Computed values

At the ωB97M-V/C-PCM//B3LYP-D4 level, the Ta-N bond-breaking reaction in wet etching of an oxidized tantalum nitride surface (modeled as the cluster TaO(OH)2-NHTaO(OH)2) by aqueous HF (3 extra explicit H2O, [etchant] = 1 M, incoming ligand coordinates to the metal first) (remark: this method missed its lab check; the metal has fewer neighbors than in many solids, so may react far more easily than its film; the metal may hold too few waters; ωB97M-V's barriers on metals are below measured ones; forms with a further bridge, which can be much lower, were left out) shows a Gibbs energy barrier at 25 °C (largest rise from the reactants or any minimum reached first) of 69.3 kJ/mol and a log10 of the Eyring rate per bond in s⁻¹ (25 °C, 1 mol/L of etchant) of 0.6. According to DLPNO-CCSD(T)/CBS//B3LYP-D4 plus ωB97M-V/SMD solvation, the scission of the Si-N bond of Si(OH)3-NHSiH3 (a Si3N4 model cluster) by OH⁻ in aqueous solution (plus 2 explicit H2O, etchant conc. 1 M, proceeding associatively) (remark: this method missed its lab check; ωB97M-V's Si-N barriers are far below those from measured etch rates) has a Gibbs energy barrier at 25 °C (largest rise from the reactants or any minimum reached first) of 56.9 kJ/mol and a log10 of the Eyring rate per bond in s⁻¹ (25 °C, 1 mol/L of etchant) of 2.8. At the PBE0-D3(BJ)/SMD//B3LYP-D4 level, silicon–oxygen bond rupture by the combined action of HF and H3PO4 in water for the Si(CH3)2(OH)–OSi(OH)3 cluster representing a low-k organosilicate (associative mechanism, not the lowest pathway located, 3 additional explicit waters, preformed etchant complex at 1 mol/L) (remark: this method missed its lab check) shows a Gibbs energy barrier at 25 °C (largest rise from the reactants or any minimum reached first) of 78.7 kJ/mol. According to PBE0-D3(BJ)/SMD//B3LYP-D4, the aqueous cleavage of the Sn-O bond of Sn(OH)-OSnOH (a cluster model of SnO) by H2O2 (keeping its O-O bond) (3 further explicit waters, etchant at 1 mol/L, an alternative to the lowest path found, direct path with no adduct) (remark: this method missed its lab check; the metal has fewer neighbors than in many solids, so may react far more easily than its film; the metal may hold too few waters; ωB97M-V's barriers on metals are below measured ones; forms with a further bridge, which can be much lower, were left out) has a Gibbs energy barrier at 25 °C (largest rise from the reactants or any minimum reached first) of 43.7 kJ/mol. According to LC-ωPBE-D3(BJ)/SMD//B3LYP-D4, hydrolysis of the Ta–O bond in the Ta2O5 cluster model TaO(OH)2-OTaO(OH)2 by H2O in aqueous solution (hydrolysis in pure water, 6 additional explicit water molecules) (remark: this method missed its lab check; the metal has fewer neighbors than in many solids, so may react far more easily than its film; the metal may hold too few waters; ωB97M-V's barriers on metals are below measured ones; forms with a further bridge, which can be much lower, were left out) has a Gibbs energy barrier at 25 °C (largest rise from the reactants or any minimum reached first) of 66.0 kJ/mol and a log10 of the Eyring rate per bond in s⁻¹ (25 °C, in pure water) of 1.2. According to DLPNO-CCSD(T)/CBS//B3LYP-D4 plus ωB97M-V/SMD solvation, the splitting of the silicon model compound Si(SiH3)(OH)2-SiH3 at the Si-Si bond by the HF2⁻ anion in water (A-type (associative) path, +1 explicit H2O, 1 M etchant) (remark: this method missed its lab check; with so few waters the barrier may be far off) has a Gibbs energy barrier at 25 °C (largest rise from the reactants or any minimum reached first) of 57.2 kJ/mol and a log10 of the Eyring rate per bond in s⁻¹ (25 °C, 1 mol/L of etchant) of 2.8. At the ωB97M-V/C-PCM//B3LYP-D4 level, aqueous-phase scission of the cadmium–selenium bond in Cd(OH)(H2O)2-SeH (a molecular model for CdSe) by HCl (reactants plus 3 explicit H2O, preformed etchant complex conc. 1 M, incoming group attaches to the metal first) (remark: this method missed its lab check; the metal has fewer neighbors than in many solids, so may react far more easily than its film; the metal may hold too few waters; ωB97M-V's barriers on metals are below measured ones) shows a Gibbs energy barrier at 25 °C (largest rise from the reactants or any minimum reached first) of 48.4 kJ/mol and a log10 of the Eyring rate per bond in s⁻¹ (25 °C, 1 mol/L of preassociated etchant) of 4.3. According to ωB97M-V/C-PCM//B3LYP-D4, Si–Ge bond cleavage in Si(GeH3)(OH)2-GeH3 (a cluster model of SiGe) by OH⁻ in aqueous solution (without additional explicit water molecules, etchant 1 mol L⁻¹, associative route) (remark: this method missed its lab check; with so few waters the barrier may be far off; ωB97M-V's barriers for Ge and SiGe are far above those from measured etch rates) has a Gibbs energy barrier at 25 °C (largest rise from the reactants or any minimum reached first) of 49.2 kJ/mol and a log10 of the Eyring rate per bond in s⁻¹ (25 °C, 1 mol/L of etchant) of 4.2. At the r2SCAN-D4/SMD//B3LYP-D4 level, the aqueous cleavage of the Si-N bond of Si(OH)F2-NHSiH3 (a cluster model of silicon nitride) by HF2⁻ with NH4⁺ (3 further explicit waters, etchant at 1 mol/L, its parts already together, associative path) (remark: this method missed its lab check; ωB97M-V's Si-N barriers are far below those from measured etch rates) shows a Gibbs energy barrier at 25 °C (largest rise from the reactants or any minimum reached first) of 26.6 kJ/mol and a log10 of the Eyring rate per bond in s⁻¹ (25 °C, 1 mol/L of preassociated etchant) of 8.1. According to ωB97M-V/SMD//B3LYP-D4, the breaking of the Si-Ge bond in a cluster model of SiGe, SiH2(GeH3)-GeH3, on reaction with F⁻ in the aqueous phase (plus 2 explicit H2O, etchant conc. 1 M, proceeding associatively) (remark: this method missed its lab check; ωB97M-V's barriers for Ge and SiGe are far above those from measured etch rates) has a Gibbs energy barrier at 25 °C (largest rise from the reactants or any minimum reached first) of 63.2 kJ/mol, a log10 of the Eyring rate per bond in s⁻¹ (25 °C, 1 mol/L of etchant) of 1.7 and a log10 of the second-order Eyring rate constant per bond in L mol⁻¹ s⁻¹ (25 °C, dilute limit) of 1.7. According to ωB97M-V/SMD//B3LYP-D4, Ge-Si bond oxidation by H2O2 + NH3 in water (SiGe, cluster model GeH(SiH3)2-SiH3) (3 additional explicit waters, 1 M preassociated etchant, alternative (not the lowest) path, multistep oxidation) (remark: this method missed its lab check; ωB97M-V's barriers for Ge and SiGe are far above those from measured etch rates) has a Gibbs energy barrier at 25 °C (largest rise from the reactants or any minimum reached first) of 79.8 kJ/mol. According to ωB97M-V/C-PCM//B3LYP-D4, Ge–O bond cleavage by HF in the germanium silicate cluster model GeF3-OSi(OH)3 in aqueous solution (etchant conc. 1 M, 3 added explicit waters, 2nd alternate to the lowest path located, associative type) (remark: this method missed its lab check; rough, as a constrained structure stands in for a saddle) has a Gibbs energy barrier at 25 °C (largest rise from the reactants or any minimum reached first) of 49.8 kJ/mol.